Simulation summary

According to DLPNO-CCSD(T)/CBS//B3LYP-D4 plus ωB97M-V/SMD solvation, Si–O bond cleavage in SiH$_{3}$-OH by F⁻ in aqueous solution (3 further explicit waters, etchant at 1 mol/L, associative path) (remark: this method missed its lab check; no saddle was found, so a constrained structure stands in for it) has a free energy of the second transition state (Si–O bond breaking and hydrogen transfer) with respect to the isolated reactants at 25 °C of 83.7 kJ/mol.
At the r2SCAN-D4/SMD//B3LYP-D4 level, the aqueous cleavage of the Si-O bond of Si(OSiH3)2F-OSiH3 (a cluster model of SiO2) by HF with acetic acid (3 further explicit waters, etchant at 1 mol/L, its parts already together, associative path) (remark: this method missed its lab check; in ωB97M-V/SMD it lies below a neighboring minimum, so is no barrier from that side) shows a ΔG‡(TS2, H transfer) measured from the separated reactants at 25 °C of 31.7 kJ/mol and a free energy of the third transition state (Si-O bond breaking) with respect to the isolated reactants at 25 °C of 42.1 kJ/mol.
At the ωB97M-V/C-PCM//B3LYP-D4 level, HF$_{2}$⁻-induced Si–Si bond breaking in water at a SiF$_{2}$-Si edge position of the H-passivated Si10 cage mimicking Si(100) (3 further explicit waters, etchant at 1 mol/L, associative path) (remark: this method missed its lab check; no saddle was found, so a constrained structure stands in for it) shows a relative Gibbs energy of TS2 (Si-Si cleavage, 25 °C, separated reactants = 0) of 38.8 kJ/mol.
At the ωB97M-V/C-PCM//B3LYP-D4 level, the aqueous cleavage of the Ge-O bond of GeCl(OH)2-OGeH3 (a cluster model of GeO2) by HCl (3 further explicit waters, etchant at 1 mol/L, its parts already together, associative path) (remark: this method missed its lab check; in ωB97M-V/SMD it lies below a neighboring minimum, so is no barrier from that side) shows a ΔG‡(TS2, H transfer) measured from the separated reactants at 25 °C of 15.9 kJ/mol.
According to ωB97M-V/C-PCM//B3LYP-D4, the aqueous cleavage of the In-O bond of In(OH)2(H2O)-OIn(OH)2(H2O) (a cluster model of In2O3) by NH2OH (by its O) (3 further explicit waters, etchant at 1 mol/L, a path on which the metal first binds the new group) (remark: this method missed its lab check; in ωB97M-V/SMD it lies below a neighboring minimum, so is no barrier from that side; includes the metal's uptake of water; the metal may hold too few waters; forms with a further bridge, which can be much lower, were left out) has a ΔG‡(TS2, H transfer) measured from the separated reactants at 25 °C of -59.4 kJ/mol.
At the PBE0-D3(BJ)/SMD//B3LYP-D4 level, the aqueous cleavage of the Si-O bond of Si(OH)-O at a bridgehead of the cage Si(OSiH2O)3SiH (a cluster model of SiO2) by HF (3 further explicit waters, etchant at 1 mol/L, associative path) (remark: this method missed its lab check; in ωB97M-V/SMD it lies below a neighboring minimum, so is no barrier from that side) shows a free energy of the second transition state (Si–O bond breaking and hydrogen transfer) with respect to the isolated reactants at 25 °C of 46.8 kJ/mol.
According to LC-ωPBE-D3(BJ)/SMD//B3LYP-D4, the aqueous cleavage of the Si-N bond of Si(OPO(OH)2)(OH)2-NHSiH3 (a cluster model of nitride in phosphoric acid) by water (3 further explicit waters, in pure water, associative path) (remark: this method missed its lab check; in ωB97M-V/SMD it lies below a neighboring minimum, so is no barrier from that side) has a ΔG‡(TS2, H transfer) measured from the separated reactants at 25 °C of -5.8 kJ/mol.
According to PBE0-D3(BJ)/SMD//B3LYP-D4, the aqueous SiH(SiH$_{3}$)$_{2}$-GeH$_{3}$ + F⁻ reaction (Si–Ge cleavage, SiGe cluster model) (3 further explicit waters, etchant at 1 mol/L, associative path) (remark: this method missed its lab check; no saddle was found, so a constrained structure stands in for it) has a Gibbs free energy change ΔG on going from the separated reactants to the second TS (Si–Ge scission) at 25 °C of 107.3 kJ/mol.